HISS run on In3SbTe2 (10-10) surface (space group P-3m1), 7.5 Å film finished: calculated band-gap energy = 0.72 eV
r2SCAN meta-GGA run on Hf4BN3 (space group Pm-3m), neutral Va_{N}, 32-atom cell, from the pure elements (remark: doubtful) finished: formation energy E_f = 3.88 eV
r2SCAN meta-GGA run on NaLi2AsO4 (space group Pmn21), (010) surface, 10.4 Å film finished: surface energy per unit area = 0.48 J m-2
r2SCAN meta-GGA run on body-centered cubic V, Zn_{V}, 1 in 32 finished: density of states within about 0.4 eV of the Fermi energy = 1.461 states/eV per atom
PET-OMat-S (machine-learned potential) run on hexagonal Mn3Ga, Zr_{Mn}, 1 in 18 (remark: not the ground state) finished: energy of substitution = 0.08 eV
PET-OMat-S (machine-learned potential) run on MgInVCl6 (space group P312) finished: ΔE_f = -1.54 eV atom⁻¹
PET-OMat-S (machine-learned potential) run on HfZrSbAs (space group P-6m2) finished: stiffness matrix element C44 = 96.94 GPa, Voigt-Reuss-Hill Poisson ratio ν_VRH = 0.279, polycrystalline longitudinal elastic wave velocity v_l = 4.607 km/s, S-wave velocity of the polycrystalline material = 2.550 km/s, elastic-constant Debye temperature T_D = 300.6 K
r2SCAN meta-GGA run on Sc3Cu2Al (space group P4/mmm), neutral Va_{Sc} (8-fold site), 24-atom cell finished: mean outward NN displacement Δr around the defect = 0.047 Å, maximum host-atom displacement = 0.885 Å
HSE06 hybrid DFT run on MgIr2Zn6 (space group R-3m), (11-20) surface, 3.6 Å film finished: WF = 3.87 eV
r2SCAN+rVV10 run on Ni8Cu (space group I4/mmm), neutral Cu_{Ni} (next to 2 Cu and 10 Ni), 27-atom cell finished: density of states within about 0.4 eV of the Fermi energy = 1.128 states/eV per atom, spin polarization near the Fermi level = -73.54 %, total spin moment per cell = 16.51 μ_B, maximum spin magnetic moment on a single atom = 0.784 μ_B
GGA-PBEsol run on LiAlSi2O6 (space group C2/c), (001) surface, 7.4 Å film finished: calculated minimum vertical band gap = 3.071 eV
HSE06 hybrid DFT run on Sr2RuAlO6 (space group Fm-3m), La_{Sr}, 1 in 8 (remark: not the ground state; doubtful: it includes the strain energy of another functional's geometry) finished: energy of substitution = -2.19 eV
HSE03 run on Rh2ZnIn5 (001) surface (space group P4_2/m), 7.1 Å film (remark: doubtful: it includes the strain energy of another functional's geometry) finished: surface energy per unit area = 1.25 J m-2
vdW-DF3-opt2 run on GaAl3P2As2 (space group Amm2) finished: CBM effective mass = 0.35 mₑ
PET-MAD-S 1.6+D3(BJ) (machine-learned potential) run on LiScI4 (space group C2/m), nanosheet, 4 layers finished: energy of cleavage = 0.20 J m-2
DFT-LDA run on BaYBi (space group I4/mmm), (001) surface, 9.1 Å film finished: density of states within about 0.2 eV of the Fermi energy = 1.625 states/eV per atom